Computed values

[PET-OMat-S (machine-learned potential)] monoclinic Nb4TiN5 (C2/m): enthalpy of formation = -1.11 eV atom⁻¹
[SevenNet-l3i5 (machine-learned potential)] Cr6SnP (Pm-3): enthalpy of formation = -0.14 eV atom⁻¹
[PET-OMat-S (machine-learned potential)] Sr2MgSn3 (Cm): enthalpy of formation = -0.50 eV atom⁻¹
[r²SCAN+rVV10] trigonal Pt2ZrS2Se4 (P3m1) (remark: doubtful: it includes the strain energy of another functional's geometry): enthalpy of formation = -0.87 eV atom⁻¹
[LDA] tetragonal W8Cu (I4/mmm) (remark: doubtful: it includes the strain energy of another functional's geometry): enthalpy of formation = 0.21 eV atom⁻¹
[HSE06+D3(BJ)] orthorhombic C5H3I2N (Fmm2): enthalpy of formation = 0.05 eV atom⁻¹
[PBEsol] Cu2CdSnTe4 (Aem2) (remark: doubtful: it relaxed to a cell whose proportions differ from the given one's by over 8%): enthalpy of formation = -0.12 eV atom⁻¹
[rev-vdW-DF2] hexagonal ZnLaGe (P63/mmc): enthalpy of formation = -0.70 eV atom⁻¹
[SevenNet-0 (machine-learned potential)] rhombohedral Li5NaO6 (R32): enthalpy of formation = -1.28 eV atom⁻¹
[OFR2] orthorhombic NiMoTiSi3 (Amm2) (remark: doubtful: it includes the strain energy of another functional's geometry): enthalpy of formation = -0.35 eV atom⁻¹
[PBEsol] tetragonal CdAgSbS4 (I-4): enthalpy of formation = -0.21 eV atom⁻¹
[SevenNet-0 (machine-learned potential)] HfZr2Se3Te2S (Cm) (remark: doubtful: it includes the strain energy of another functional's geometry): enthalpy of formation = -1.21 eV atom⁻¹